With PBEsol ΔSCF on r²SCAN+rVV10 geometries, we obtain for a surface Ru atom (bonded to 9 Ru, and to F of the adsorbate; 1.2 Å below the adsorbate-free surface's top heavy atom) beside adsorbed atomic F on Ru(0001), with a quarter layer of O in hcp hollows (2×2) (coverage 0.99 per nm²) (remark: its lab check passed, but had no case like this) a core-level Ru 3d5/2 binding energy (from the Fermi level, calibrated to one measured line) of 280.06 eV and a core-level Ru 3d5/2 binding-energy shift (relative to the substrate's own line) of 0.07 eV. With RPBE ΔSCF on r²SCAN+rVV10 geometries, we obtain for a surface Ru atom (bonded to H, 6 Al and 4 Ru, and to Si of the adsorbate; 0.1 Å above the adsorbate-free surface's top heavy atom) beside reacted SiH2I2 (split into SiH (on Ru), H (on Ru), I (on Ru) and I (on Al and Ru)) on bare RuAl (110) substrate (adsorbate coverage of 1.00 per nm²) (remark: its lab check passed, but had no case like this; its calibration, in a metal, may not carry over; other products may be lower) a core-level Ru 3d5/2 binding energy (from the Fermi level, calibrated to one measured line) of 279.08 eV.